formula, symmetry, case, functional, remark, result
Zr2TiGeO8, Pmmm, "N substituting for O (next to 2 Ge and 1 Zr), 1 in 24", DFT (LDA), -, total magnetic moment per cell 1 μB; largest atomic spin magnetic moment 0.945 μB
Pb2ZrTiO6, P4mm, "N substituting for O (next to 1 Zr), 1 in 24", DFT-r2SCAN, doubtful, total magnetic moment per cell 1 μB
wurtzite InN, P63mc, "Ge substituting for N, 1 in 18", DFT-PBE, "doubtful: the moment doesn't fit the electron count, so bands are partly filled on this k-mesh", total magnetic moment per cell 0.704 μB; largest atomic spin magnetic moment 0.116 μB
T2-MgAl2C2, -, "substitutional Sn impurity at the Al site, 1-in-12 replacement", DFT-PBE, doubtful, total magnetic moment per cell 0.000 μB; largest atomic spin magnetic moment 0.000 μB
Cs2MnF6, Fm-3m, "neutral missing Cs atom, 36-atom supercell", DFT-r2SCAN, -, total magnetic moment per cell 11 μB; largest atomic spin magnetic moment 2.614 μB
GaAl5N6, Cm, "neutral missing N atom (site 4 of 6), 24-atom supercell", SCAN, doubtful, total magnetic moment per cell 0.125 μB; largest atomic spin magnetic moment 0.036 μB
SbAlSe3, P3m1, "substitutional Ti impurity at the Sb site, x_Ti = 14.3%", PBE+D3(BJ), doubtful, total magnetic moment per cell 0.998 μB; largest atomic spin magnetic moment 0.738 μB
P-AuBr, -, "substitutional Cd impurity at the Au site, biaxial ε_∥ = +1.2% on (001), 6.25% Cd", PBE+D3, doubtful, total magnetic moment per cell 0.000 μB; largest atomic spin magnetic moment 0.000 μB
Si3Ge3N8, Pm, "neutral N vacancy (site 2 of 8), 28-atom cell", PBEsol+D3(BJ), -, total magnetic moment per cell 1 μB; largest atomic spin magnetic moment 0.415 μB
ordered Sc0.5In0.5N, P-1, "neutral missing Sc atom (site 1 of 2), 24-atom supercell", DFT (LDA), "doubtful: the moment doesn't fit the electron count, so bands are partly filled on this k-mesh", total magnetic moment per cell 1.77 μB; largest atomic spin magnetic moment 0.272 μB
Hf2ZrSn3N8, P1, "neutral missing Sn atom (site 3 of 3), 28-atom supercell", RPBE, -, total magnetic moment per cell 4 μB; largest atomic spin magnetic moment 0.749 μB
InScCdO4, R3m, "substitutional N impurity at the O site (next to 3 Sc), 1-in-16 replacement", DFT-PBEsol, -, total magnetic moment per cell 1 μB; largest atomic spin magnetic moment 0.544 μB
NaLiSbNbO6, R3, "Ti substituting for Sb, 1 in 4", PBE0, doubtful, total magnetic moment per cell 0.250 μB; largest atomic spin magnetic moment 0.032 μB
Ga4Al2P5As, Pmm2, "neutral Ga on the P site (site 2 of 5), 48-atom supercell", DFT-r2SCAN, "doubtful: the moment doesn't fit the electron count, so bands are partly filled on this k-mesh", total magnetic moment per cell 1.322 μB; largest atomic spin magnetic moment 0.129 μB
half-Heusler ZrNiSn, F-43m, "Cu substituting for Ni, 25% Cu", RPBE, doubtful, total magnetic moment per cell 0.000 μB; largest atomic spin magnetic moment 0.000 μB
GaTeCl, -, "Sn substituting for Ga in a sheet, 1 in 12", DFT-r2SCAN, -, total magnetic moment per cell 1 μB; largest atomic spin magnetic moment 0.156 μB